Calculated properties

decomposition of surface-bound SiHC(CH3)(NCH3)2 to surface-bound SiC(CH3)(NCH3)2 and hydrogen adatom on Co(0001) | harmonic transition-state theory on RPBE//rev-vdW-DF2 | log10(kf/s⁻¹) at 200 °C 12.4 | log10(kf/s⁻¹) at 300 °C 12.5 | log10(kf/s⁻¹) at 400 °C 12.6 | log10(k_rev/s⁻¹) at 300 °C, per site at unit coverages 5.7
4H-SiC, nearest-neighbor P_Si–Mg_Si pair, 4H polytype, charge +1, C1 symmetry, atom: the defect's P, with 4 C as neighbours | r2SCAN | highest single-atom vibrational wavenumber with all other atoms frozen 561 cm^-1 | second-highest vibrational wavenumber from the single-atom partial Hessian (all other atoms frozen) 509 cm^-1 | Einstein wavenumber along the softest principal axis (all other atoms fixed) 503 cm^-1
diamond cubic Si (space group Fd-3m), nearest-neighbor Pt_Si–As_Si pair, ground-state configuration in each charge state | DD-r2SCAN | (1+/0) donor level above the valence band 0.57 eV | pressure coefficient of ε(+1/0) − EV 2 meV/GPa | pressure coefficient of the depth of the (+1/0) charge transition level below the conduction band edge -19 meV/GPa
a shorted capacitor of tetragonal (P4mm) PbZr0.5Ti0.5O3 (001) between Pd(001) electrodes, 16 cation planes thick, ending in (Zr,Ti)O2 below and PbO above, ordered alloy, fcc Pd strained to fit the film, single domain, polarized toward the top interface, planes counted from the interface that the polarization points away from | r2SCAN+rVV10 (remark: not checked against measurements) | local density of states at the Fermi energy in cation plane 1 0.039 per eV per cation | local density of states at the Fermi energy in cation plane 2 0.0039 per eV per cation | local density of states at the Fermi energy in cation plane 3 0.00060 per eV per cation | local density of states at the Fermi energy in cation plane 4 0.00017 per eV per cation | local density of states at the Fermi energy in cation plane 5 1.3e-05 per eV per cation | local density of states at the Fermi energy in cation plane 6 1e-05 per eV per cation
interstitially incorporated Ge in amorphous Ni50Zr50, initially placed in the largest voids and relaxed, averaged over sites | RPBE on r2SCAN geometries (remark: the same calculation in r2SCAN missed its lab check; a learned potential made the glass; other atoms move most in some hops; single hops understate the barrier to diffusion) | smallest single-jump activation barrier 0.80 eV
the reaction CH3OH* → CH3* + OH* on Rh(211) precovered with 1.7 (MeCp) per nm², 1.78 nm² cell | harmonic transition-state theory on RPBE//rev-vdW-DF2 (remark: the layer has a lower arrangement that the search missed; a lower path, on which other bonds change too, may exist) | log10(kf/s⁻¹) at 200 °C -5.3 | log10(kf/s⁻¹) at 300 °C -2.2 | log10(kf/s⁻¹) at 400 °C 0.0 | log10(k_rev/s⁻¹) at 300 °C, per site at unit coverages -12.1 | decadic logarithm of the reactive sticking coefficient at 300 °C in the absence of blocking by the layer -17.5
interstitial H in amorphous InGaZnO4 of low density (4.75 g/cm³), 168-atom sample no. 3 | DD-PBE0 + transition-state theory with r2SCAN prefactors (remark: a learned potential made the glass; the activation energy is too high, to judge by measurements) | log10 D (cm²/s) at 100 °C, EF at the CBM, with trapping in charge state -1 -26.9 | log10 D (cm²/s) at 200 °C, EF at the CBM, with trapping in charge state -1 -21.6 | log10 D (cm²/s) at 300 °C, EF at the CBM, with trapping in charge state -1 -18.1 | log10 D (cm²/s) at 400 °C, EF at the CBM, with trapping in charge state -1 -15.7
a-InGaO (In:Ga = 1:5), Ga atom (bonded to 4 O at 1.84 to 1.91 Å) (the higher in coupling of 2 such), quenched sample no. 8, free of defects | HSE06 on r2SCAN geometries (remark: such values missed their lab check; a learned potential made the glass) | C_Q (e²qQ/h) of ⁷¹Ga 17.6 MHz
amorphous oxide with a metal composition of In:Ga:Zn = 2:1:2, O atom (bonded to 3 In and 1 Zn; 3.39 Å from the defect) at an O vacancy (charge 0; the missing O was bonded to 2 In and 1 Ga; nearest metals In at 1.5 Å, In at 2.0 Å, Ga at 2.1 Å, Ga at 3.2 Å and Zn at 3.4 Å) | r2SCAN (remark: such values missed their lab check; a learned potential made the glass) | electric quadrupole coupling constant C_Q of the O-17 nucleus -1.87 MHz | EFG asymmetry parameter η 0.07
Si0.5Ge0.5(001)-(2×1) at the Si in-plane lattice parameter (ε = −2.0%), otherwise clean, reaction GeCl3* → GeCl2* + Cl* (decomposition of an adsorbed fragment; the group's Cl moves to a surface Si atom that is two bonds from its site, and its Ge atom bonds to a surface Ge atom that is two bonds from its site) at the two atoms of one dimer (Si-GeCl3 and Si-Cl), surface cell area 2.36 nm² | r2SCAN+rVV10 (remark: one random arrangement of the alloy; the reference surface relaxed to a lower form; the surface rearranged as it relaxed) | zero-point correction to the activation barrier -0.01 eV
adsorbate-free Cu (100) facet, surface Cu atom (bonded to 8 Cu, and to N of the adsorbate; 0.1 Å above the adsorbate-free surface's top heavy atom; one of 4 alike) beside intact adsorbed NO, adsorbate coverage of 0.99 per nm² | r2SCAN on r2SCAN+rVV10 geometries | ground-state q_Bader(Cu) 0.16 e | Cu Bader charge (core-hole state, incl. hole charge) 0.61 e
the reaction H2O* → OH* + H* on Ru(0001) precovered with 2.5 acac per nm², 1.59 nm² cell, acac: acetylacetonate | r2SCAN+rVV10//rev-vdW-DF2 (remark: not checked against measurements) | reaction energy with each species adsorbed separately 0.02 eV
sphalerite-type CdTe, nearest-neighbor P_Te–As_Te pair, charge +2, atom: As with 1 P at 2.34 Å, 2 Cd at 2.65 to 2.85 Å and 1 Te at 2.71 Å, part of the defect | r2SCAN | As Bader charge q (ground state) -0.21 e
surface reaction SiH3Cl_ad → SiH2Cl_ad + H_ad on Si-terminated CoSi2(111) in the presence of 5.4 coadsorbed Co per nm², 1.12 nm² surface supercell | RPBE//rev-vdW-DF2 (remark: it binds differently on the clean surface; DFT didn't follow the whole path; the clean surface's value is doubtful) | transition-state energy relative to that on the clean surface, both referenced to the gas phase -1.96 eV
aqueous-phase rupture of the Ge–O linkage in Ge(OH)F2-OSiH3, a cluster mimicking the oxide on SiGe, by HF in the presence of H3O⁺, associative mechanism, 3 additional explicit waters, preformed etchant complex at 1 mol/L | ωB97M-V/C-PCM//B3LYP-D4 (remark: this method missed its lab check) | largest free energy barrier at 25 °C measured from the reactants or any preceding minimum 36.7 kJ mol⁻¹ | log10(k_Eyring/s⁻¹) per bond at 25 °C with 1 mol/L pre-associated etchant 6.4
rock-salt MgO, nearest-neighbor H_i–Na_Mg pair, charge -1, spin 1/2, about C3v symmetry, nucleus: O with 1 H at 1.95 Å, 5 Mg at 1.98 to 2.17 Å and 1 Na at 2.30 Å, 1.95 Å from the atom with the most spin, mean of 3 alike | HSE06 (remark: this charge is never the stable one) | ¹⁷O principal hyperfine coupling constant (smallest in magnitude) -62.3 MHz | intermediate-magnitude principal value of the ¹⁷O hyperfine tensor -62.3 MHz | ¹⁷O principal hyperfine coupling constant (largest in magnitude) -117 MHz | core correction A1c to the ¹⁷O Fermi-contact hyperfine coupling 14.3 MHz
β-Si3N4(0001) with 6.0 OH and 6.0 NH per nm², etch step (*N)2(*NH)SiF + HCl(g) → (*N)2SiClF···*NH2 (HCl adding across the Si-N back bond (to *NH)), 1.50 nm² cell | HSE06-D3(BJ)//r2SCAN+rVV10 with a ωB97M-V cluster correction (remark: not checked against measurements; the surface is metastable, as it has a lower form) | adsorption energy of the pre-reaction complex (negative if exothermic) -0.36 eV
amorphous In2O3, O atom (bonded to 4 In; 3.38 Å from the defect) at an O vacancy (charge +2; the missing O was bonded to 4 In; nearest metals In at 2.1 Å, In at 2.3 Å, In at 2.6 Å, In at 2.7 Å and In at 3.3 Å) | HSE06 on r2SCAN geometries (remark: such values missed their lab check; a learned potential made the glass; the sign means little, as η is near 1) | electric quadrupole coupling constant C_Q of the O-17 nucleus -1.18 MHz
amorphous In-Zn oxide (In:Zn = 2:1), O atom (bonded to 3 In; 3.87 Å from the defect) at interstitial H (charge -1; as H on metal; nearest metals In at 1.8 Å, In at 1.9 Å, In at 3.0 Å, In at 3.4 Å and Zn at 3.7 Å) | r2SCAN (remark: such values missed their lab check; a learned potential made the glass; usually not the lowest form at this charge; includes a lasting rearrangement of the glass) | electric quadrupole coupling constant C_Q of the O-17 nucleus 3.68 MHz | EFG asymmetry parameter η 0.70
clean (110) facet of NiAl, ordered monolayer of the carboxylic acid C13H23F3O2 (R-COOH → RCOO* + ½ H2, R = 12,12,12-trifluorododecyl), surface density 4.33 molecules per nm², 1 in each cell | rev-vdW-DF2 | N_gauche in the tails 0 per cell | mean number of surface anchoring bonds 2 per molecule | mean d(O_mol–Al_surf) 1.90 angstrom
regular network Si-O bond near the interface of a-SiO2 with an a-Y2O3 overlayer, 0.7 Å into the amorphous SiO2 from interface 1, total charge 0, reaction: Si-O + H2 → Si-H + H-O | r2SCAN (remark: one path at one site in one model; may include a change elsewhere in the stack; not checked against measurements) | forward activation energy 1.32 eV | reverse energy barrier 1.40 eV | reaction energy -0.08 eV
wurtzite AlN (space group P6_3mc), Ru_Al, charge state -2, 3 unpaired electrons, free-carrier scattering neglected, defect concentration 1 × 10²⁰ cm⁻³ | PBEsol (partly with r2SCAN force constants) + T-matrix and Boltzmann transport (remark: the same calculation in r2SCAN missed its lab check on dopants that give free carriers; the defect's scattering is probably a little low; leaves out scattering by the defect's spin or reorientation) | average rate of phonon scattering by defects at 2 THz 6.1 ns⁻¹ | average rate of phonon scattering by defects at 3 THz 260 ns⁻¹ | average rate of phonon scattering by defects at 4 THz 73 ns⁻¹ | average rate of phonon scattering by defects at 6 THz 180 ns⁻¹ | average rate of phonon scattering by defects at 8 THz 170 ns⁻¹ | average rate of phonon scattering by defects at 12 THz 170 ns⁻¹
monoclinic HfO2 (space group P2_1/c), nearest-neighbor Nb_Hf–Mg_Hf pair, ground-state configuration in each charge state | r2SCAN (remark: not checked against measurements) | charge-state -2 relaxation volume, Fermi level pinned to the valence band edge 1.8 Å^3 | trace of the relaxation volume tensor for q = -2, EF at the CBM 0.1 Å^3
adsorbed P(CH3)2 on the Al/Cu-terminated (001) facet of the η2 phase of CuAl (lattice parameters a > c > b) | r2SCAN+rVV10//rev-vdW-DF2 (remark: the same calculation in rev-vdW-DF2 missed its lab check) | energy of formation from CH4(g), PH3(g) and H2(g) -0.54 eV